DFT results

[transition-state theory on optB88-vdW//r2SCAN+rVV10 (no better than guessing on published processes)] bare Mo(110) versus bare amorphous Al2O3, initial uptake of bis(ethylbenzene)molybdenum with no inhibitor, precursor at 10 Pa (remark: r2SCAN+rVV10 missed its lab check on sticking probabilities; first steps on ideal surfaces, not a film's selectivity; one patch of a glass that a learned potential made; the limits are for a further step that takes 1 s or no time; this approach missed its lab check on selectivity; uptake on Mo(110) may be too high; uptake on bare Al2O3 is rough): log10(r_Mo(110) / r_bare Al2O3), lower limit, at 250 °C = 0.0, upper limit of log10 of the uptake rate on Mo(110) over that on bare Al2O3 at 250 °C = 2.8